DFT results

amorphous In-Ga-Zn oxide (In:Ga:Zn = 2:1:2), H atom (of a hydroxyl; nearest O at 0.968 and 2.09 Å; its O has Zn at 2.03 Å (which has 5 O), Zn at 2.20 Å (4 O), In at 2.28 Å (5 O)) at interstitial H (charge +1; as a hydroxyl; nearest metals Zn at 2.5 Å, Zn at 2.6 Å, In at 2.8 Å, In at 2.8 Å and In at 3.2 Å) | DFT-r2SCAN (remark: such values missed their lab check, which had only other elements; a learned potential made the glass; includes a lasting rearrangement of the glass) | ²H NMR quadrupolar coupling parameter C_Q: 0.292 MHz | asymmetry parameter η of the electric field gradient tensor: 0.01
amorphous In-Ga-Zn-O (In:Ga:Zn = 3:1:1), H atom (of a hydroxyl; nearest O at 1.015 and 1.59 Å; its O has Ga at 1.93 Å (which has 4 O), Zn at 2.08 Å (5 O), In at 2.22 Å (6 O)) at interstitial H (charge -1; as a hydroxyl; nearest metals Ga at 2.4 Å, Zn at 2.5 Å, In at 2.6 Å, In at 2.8 Å and In at 2.9 Å) | DFT-r2SCAN (remark: such values missed their lab check, which had only other elements; a learned potential made the glass; it may ionize in a larger cell; metals trap two of the electrons, and in HSE06 such forms are almost never as stable as charge +1; includes a lasting rearrangement of the glass) | ²H NMR quadrupolar coupling parameter C_Q: 0.159 MHz | asymmetry parameter η of the electric field gradient tensor: 0.07
a-In-Ga-O (cation ratio In:Ga = 1:2), H atom (neighbours Ga at 1.57 Å (which has 3 O), In at 2.18 Å (3 O); nearest O at 2.73 and 2.74 Å) at an O vacancy holding one H (charge -1; as H on metal; the missing O was bonded to 1 In and 2 Ga; nearest metals Ga at 1.8 Å, In at 2.1 Å, Ga at 2.4 Å, In at 3.0 Å and Ga at 3.6 Å) | DFT-r2SCAN (remark: such values missed their lab check, which had only other elements; a learned potential made the glass; it may ionize in a larger cell; metals trap two of the electrons, and in HSE06 such forms are almost never as stable as charge +1) | ²H NMR quadrupolar coupling parameter C_Q: 0.074 MHz | asymmetry parameter η of the electric field gradient tensor: 0.17
a-In-Zn-O (cation ratio In:Zn = 2:1), H atom (of a hydroxyl; nearest O at 0.965 and 2.47 Å; its O has Zn at 2.01 Å (which has 5 O), Zn at 2.15 Å (5 O), In at 2.19 Å (6 O)) at interstitial H (charge -1; as a hydroxyl; nearest metals Zn at 2.4 Å, In at 2.5 Å, Zn at 2.8 Å, Zn at 2.8 Å and Zn at 2.9 Å) | DFT-r2SCAN (remark: such values missed their lab check, which had only other elements; a learned potential made the glass; it may ionize in a larger cell; metals trap two of the electrons, and in HSE06 such forms are almost never as stable as charge +1; includes a lasting rearrangement of the glass) | ²H NMR quadrupolar coupling parameter C_Q: 0.306 MHz | asymmetry parameter η of the electric field gradient tensor: 0.04